Calculated properties

RPBE ΔSCF on r2SCAN+rVV10 geometries gives a Si atom (bonded to 2 H and 2 N, and to N of the surface) of intact adsorbed SiH2(NEt2)2 on distorted form of the adsorbate-free c-TaN(100) surface (adsorbed at an areal density of 0.65/nm²) (remark: not checked against measurements; the thin slab distorts; the surface is metastable, as it has a lower form; the slab is probably too thin, so it may be 0.4 eV off) a core-level Si 2p3/2 binding-energy shift (relative to Si bonded to 2 H and 2 N in gaseous SiH2(NEt2)2, after adding the adsorbate-free surface's work function) of -0.73 eV.
r2SCAN+rVV10//rev-vdW-DF2 predicts that the reaction Ru(CH2CHCHCH2)(PhEt)* + O* → Ru(PhEt)* + CH2CHCHCH2O* on Ru(10-15) precovered with 5.9 O per nm² (1.69 nm² cell, PhEt: ethylbenzene) (remark: the same calculation in rev-vdW-DF2 missed its lab check on clean surfaces' barriers; the layer rearranges into a higher form than its reference, and a lower one may exist; the search may have missed a lower arrangement of the layer; only an estimate, as no saddle converged) has a reaction barrier referenced to the separately adsorbed reactants of 0.53 eV.
ωB97M-V/SMD//B3LYP-D4 predicts that oxalic-acid-induced rupture of the Ge-O linkage in the Ge(OH)3-OGe(OH)3 cluster (a model of GeO2) in aqueous solution (extra explicit waters: 3, etchant: 1 M, mechanism: associative) (remark: this method missed its lab check) has a reactant-complex free energy at 25 °C, referenced to the free reactants of 26.3 kJ/mol, a relative Gibbs energy of TS1 (Ge-O formation, 25 °C, separated reactants taken as zero) of 54.0 kJ/mol, a free energy of intermediate 1 (adduct) at 25 °C with respect to the separated reactants of 33.1 kJ/mol, a G(INT2, adduct) − G(separated reactants) at 25 °C of 16.3 kJ/mol, a Gibbs free energy of TS3 (Ge–O bond formation with H transfer) relative to the separated reactants at 25 °C of 40.1 kJ/mol and an Int3 adduct free energy vs. free reactants (25 °C) of 1.8 kJ/mol.
r2SCAN+rVV10 gives one Ga atom on substrate-free monolayer 1H-MoTe2 with one vacant Mo site (remark: this method missed its lab check; the highest hop lies on one face, not in the crossing) an energy at the top of the pass-through barrier, relative to the atom far from the sheet of -1.95 eV, an E_f of the penetration transition state (μ_Ga = bulk Ga) of 1.08 eV and an energy of the penetration transition state referenced to the adatom on the pristine sheet of -0.57 eV.
r2SCAN gives a single interstitial Ru atom in a-MgAl2O4 (charge: 0, configurational average over supercells) (remark: not checked against measurements; a learned potential made the glass; an electronic state is unsure) an effective migration barrier over 10 Å, measured from the lowest site of 3.08 eV.
rev-vdW-DF2 predicts that Al(CH2CHCH2)(C2H5)* → Al(C2H5)* + CH2CHCH2* on Al-terminated Ni2Al3(10-11) (remark: this method missed its lab check; the saddle has no imaginary mode on a rigid slab) has a transition-state energy relative to the adsorbed reactant of 0.03 eV.
transition-state theory on r2SCAN+rVV10 predicts that Hf/Ag(111) (single adatom, B step, triangular microfacet) (remark: this method missed its lab check on barriers; a lower route may have been missed; the adatom is metastable, as it's lower once it enters or rearranges the surface) has an edge-diffusion jump rate per path along the base of the step at 25 °C of 1.1e+06 s⁻¹, an edge-diffusion jump rate per path along the base of the step at 100 °C of 1.9e+07 s⁻¹, an edge-diffusion jump rate per path along the base of the step at 250 °C of 5e+08 s⁻¹ and an edge-diffusion jump rate per path along the base of the step at 400 °C of 3e+09 s⁻¹.
HSE06 gives interstitial Au in α-Al2O3 (space group R-3c) (charge 0, spin 1/2, about C1 symmetry, nucleus: Al with 5 O at 1.77 to 1.99 Å, 2.41 Å from the atom with the most spin) (remark: this charge is never the stable one) a Voronoi atomic spin population ρ of 0.036 electrons, an integrated s spin density inside the atomic PAW sphere of 0.007 electrons, a net p-electron spin within the atom's projector augmented-wave sphere of 0.008 electrons and a d-orbital spin population in the atom's PAW sphere of 0.003 electrons.
DD-PBE0 on HSE06 geometries predicts that a nearest-neighbor S_Si–S_Si pair in diamond cubic Si (charge +1, spin 1/2, about D3d symmetry, nucleus: Si with 4 Si at 2.35 to 2.36 Å, 3.86 Å from the atom with the most spin, mean of 6 alike) (remark: probably depends on the cell's size; sensitive to the k-mesh; the isotropic part lacks core polarization) has an isotropic hyperfine interaction with the ²⁹Si nucleus of -13.0 MHz and a b(²⁹Si) (A∥ = a + 2b) of -0.38 MHz.
PBEsol gives the band of the umbrella of CH3 bonded to Sn (2 modes per cell) at the reacting site after the step O-SnMe3* + H2O → O-SnMe2(OH)* + CH4 (earlier: SnMe4 binds at O-H and loses Me as CH4) on a-InGaZnO4 (6.9 OH/nm²) (1.2 nm² per periodic cell) (remark: not checked against measurements; one small patch, and a learned potential made the glass; another conformer than in r2SCAN+rVV10; the product may have lower forms; rough, from few k-points) an infrared band strength per cell, summed over the two in-plane axes of 8.2 km/mol.
LAK on r2SCAN geometries gives an O atom (bonded to 2 Ga and 1 Zn; 2.53 Å from the defect) at an O vacancy (charge 0; the missing O was bonded to 1 In and 2 Ga; nearest metals Ga at 1.5 Å, Ga at 1.8 Å, In at 2.9 Å, In at 2.9 Å and Zn at 3.2 Å) in amorphous oxide with a metal composition of In:Ga:Zn = 1:2:1 (remark: such values missed their lab check; a learned potential made the glass) an oxygen-17 quadrupolar coupling C_Q of 5.06 MHz.
B3LYP-D4/C-PCM gives the second transition state in the aqueous cleavage of the Si-P bond of SiH2(OH)-PH2 (a cluster model of phosphorus-doped silicon) by HF2⁻ with NH4⁺ (3 further explicit waters, etchant at 1 mol/L, its parts already together, associative path; at this point: Si-P breaks and 2 H transfers) a Si–P distance to the leaving group of 2.559 angstrom and an imaginary-mode frequency ν_i (magnitude) of 947 1/cm.
TASK predicts that Ga_i at the a-SiO2/a-InGaZnO4 interface (model no. 2) (host a-SiO2, depth from interface 2: 2.3 Å, bonded neighbors: 4 O at q = +3, 1 O at q = +1) (remark: one site in one model; a metastable level in HSE06; its depth differs with its charge; the same calculation in HSE06 missed its lab check) has a defect level (+2/+1) above E_V of a-InGaZnO4 of 1.28 eV.
r2SCAN+rVV10 gives a C atom (in C2H5; bonded to 2 H and C, and to Ga of the surface; one of 2 alike) of reacted AlEt3 (split into C2H5Al (on Ga and N) and 2 × C2H5 (on Ga)) on bare, unpassivated (10-10) GaN (adsorbed at an areal density of 1.01/nm²) (remark: other products may be lower) a shortest C–H bond length of 1.09 angstrom, a largest bonded C–H distance of 1.10 angstrom, an internuclear distance of the carbon-carbon bond of 1.53 angstrom, an interatomic distance of the C-Ga bond (adsorbate to substrate) of 1.99 angstrom and a height along the surface normal, measured from the adsorbate-free slab's topmost heavy atom of 2.1 angstrom.
LAK on r2SCAN geometries gives an O atom (bonded to 3 In at 2.05 to 2.13 Å) in amorphous oxide of In and Ga in the atomic ratio 2:1 (quenched, defect-free, sample ID 4) (remark: such values missed their lab check; a learned potential made the glass) an oxygen-17 quadrupolar coupling C_Q of 4.60 MHz.
r2SCAN-D4//ωB97X-D3(BJ) predicts that the gas-phase oxidative addition IrH(PF3)3 + CH3OH → IrH2(CH3O)(PF3)3 (remark: the same calculation in ωB97M-V missed its lab check on activation energies; the saddle lies below the product; strong spin-orbit coupling is left out) has an enthalpy of the singlet transition state relative to the separated reactants at 298 K of 67.7 kJ/mol.
LDA predicts that O-deficient Si-doped monoclinic Hf0.5Zr0.5O2 (P21/c), 6.25% of cations replaced by Si and 1.56% of O sites vacant without charge compensation (zero stress, one Hf15Zr15Si2O63 special quasirandom structure (SQS)) (remark: not checked against measurements) has a ΔE relative to the polar Pca2_1 phase of -42.0 meV per formula unit.
RPBE//rev-vdW-DF2 gives adsorbed CH3CO on the Al/Cu-terminated (001) facet of the η2 phase of CuAl (lattice parameters a > c > b) (remark: the same calculation in rev-vdW-DF2 missed its lab check) an energy of formation from CH4(g), H2O(g) and H2(g) of 2.03 eV.
DD-PBE0 on HSE06 geometries predicts that a nearest-neighbor Sr_Hf–Nb_Hf pair in baddeleyite-type HfO2 (charge 0, spin 1/2, about C1 symmetry, nucleus: Hf with 7 O at 2.02 to 2.46 Å, 2.03 Å from the atom with the most spin) (remark: this charge is never the stable one; the isotropic part lacks core polarization) has an isotropic hyperfine coupling constant of ¹⁷⁷Hf of -23.0 MHz and a dipolar ¹⁷⁷Hf hyperfine coupling constant T (A∥ = a_iso + 2T) of -0.89 MHz.
PBEsol on r2SCAN geometries gives a recoiling Ga atom in GaSb (space group F-43m) (bonded to 4 Sb, 144-atom cell at 0 K, kicked along [1 1 0.17], 28° from pointing at a bonded neighbour, on a line that passes 0.5 Å from the Ga atom 4.3 Å ahead, one trajectory after a recoil of 11.9 eV) (remark: not checked against measurements) a trajectory maximum of E_pot − E_pot(perfect crystal) of 8.37 eV.
ωB97M-V/SMD//B3LYP-D4 gives the intermediate in the aqueous cleavage of the Si-O bond of SiF3-OSO2OH (a cluster model of SiO2 in sulfuric acid) by HF with H3O⁺ (3 further explicit waters, etchant at 1 mol/L, its parts already together, associative path; at this point: adduct) a Wiberg bond index of the Si–O bond to the leaving group of 0.46.
optB88-vdW on rev-vdW-DF2 geometries predicts that an ordered monolayer of the alcohol C8H18O (R-OH → RO* + H*, R = octyl, H* on a surface anion) on bare β-Ga2O3(010) (4.37 molecules per nm², 3 per cell) (remark: this kind of calculation missed its lab check; such changes were mostly too negative) has a surface-dipole contribution to the work function change on coating (vacuum-level step, no band bending) of -1.74 eV.
r2SCAN ΔSCF on r2SCAN+rVV10 geometries gives a C atom (bonded to 3 H and C; one of 12 alike) of intact adsorbed Hf(OtBu)4 on bare Cu(111) surface (adsorbed at an areal density of 0.67/nm²) (remark: not checked against measurements; a charge-transfer final state, so the main line may lie higher) a core-level C 1s binding-energy shift (relative to C bonded to 3 H and C in gaseous Hf(OtBu)4, after adding the adsorbate-free surface's work function) of -0.43 eV and a final-state (screening) part of the C 1s shift (relative to C bonded to 3 H and C in gaseous Hf(OtBu)4, after adding the adsorbate-free surface's work function) of -1.56 eV.
r2SCAN gives the (0 0 1) facet of TiAl3 (space group I4/mmm, tetragonal) (D022 structure, 17.1 Å slab, relaxed in the 1×1 cell, cut between atomic planes 2.14 Å apart, with Al outermost on one side and Ti and Al on the other, on the side cut with Ti and Al outermost, for the outermost Ti atom) (remark: r2SCAN probably overstates the clean faces' magnetism) an outward displacement from the ideal bulk position of -0.04 angstrom, an in-plane shift Δr_∥ from the bulk lattice site of 0.00 angstrom, a q_Bader of 0.80 e, a closest Ti-Al contact of 2.703 angstrom and an atomic moment μ_at of 0.93 μ_B.
r2SCAN-D4//ωB97X-D3(BJ) gives the gas-phase ligand exchange SiH(N(CH3)2)3 + BH3 ⟶ SiH2(N(CH3)2)2 + BH2N(CH3)2 (remark: not checked against measurements) a ΔH_rxn at 298 K of -100.2 kJ/mol.
HISS predicts that an O vacancy with 2 N in place of 2 O beside it near the interface of amorphous ZrO2 on amorphous Al2O3 (0.1 Å into the amorphous Al2O3 from interface 1) (remark: one site in one model; a metastable level in HSE06; the defect moves or rebonds away from this site; includes a wider rearrangement of the stack; the same calculation in HSE06 missed its lab check) has a defect level (+1/0) above E_V of a-ZrO2 of 2.95 eV.
r2SCAN+rVV10 predicts that the band of the Si-O stretch of O bonded to Hf and Si (mixed with the Hf-O stretch of O bonded to Hf and Si; one mode per cell) at the reacting site before the step O-HfBr3* + NH3 → O-HfBr2(NH2)* + HBr (earlier: HfBr4 binds at O-H and loses Br as HBr) on Q³ α-cristobalite SiO2(101) surface (4.9 SiOH nm⁻²) (1.6 nm² per periodic cell) has an avg. bond length (stretching bonds) of 1.621 angstrom, a Cartesian interatomic force constant along the bond of 22.9 eV/Å² and a proportion of the band due to the named motion of 53 %.
DD-r2SCAN gives the point defect Os_In in zinc-blende InP (N↑ − N↓ equivalent to 0 μB at q = +1 and 1 μB at q = 0) (remark: such barriers missed their lab check, and real ones can be far lower) a Marcus barrier height for electron trapping at the defect with charge +1 of 0.11 eV, an E_b,p (classical, CC diagram, q = 0 before capture) of 1.29 eV and a Marcus barrier height for hole trapping at the defect with charge 0 of 1.09 eV.
RPBE-D3(0) on r2SCAN+rVV10 geometries gives one O2 molecule on free-standing graphene with a divacancy (remark: r2SCAN+rVV10 missed its lab check on the few such cases measured; bonds of the sheet break open; one such state, which may not be the lowest) a dissociative chemisorption energy relative to the free gas molecule of -6.98 eV.
rev-vdW-DF2 predicts that the elementary step PH3* → PH2* + H* at the Al/Ru-terminated (110) surface of RuAl (remark: the saddle is mainly another motion than the bond's breaking) has a P-H bond length in the transition state (breaking bond) of 1.44 angstrom, a modulus of the imaginary harmonic frequency of the transition structure on a rigid slab of 77 1/cm, a Bader charge on the adsorbate in the transition state (net) of 0.06 e and a zero-point energy correction to the forward activation energy of -0.02 eV.
RPBE on r2SCAN+rVV10 geometries predicts that Au single atom on pristine 1T-phase HfSe2 monolayer, free-standing (remark: the same calculation in r2SCAN+rVV10 missed its lab check; may not be converged) has an E_bind at the most favourable binding site, free-atom reference, positive when bound of 0.54 eV.
PBE0-D3(BJ)/SMD//B3LYP-D4 gives the hydrolysis of the Si-H bond of SiH(GeH3)2-H (a cluster model of SiGe) by water assisted by NH3 in aqueous solution (with 3 extra explicit water molecules and 1 M etchant, via an associative route other than the lowest route identified) (remark: this method missed its lab check) an effective activation Gibbs energy at 25 °C (maximum rise above the lowest preceding minimum, reactants included) of 93.4 kJ/mol.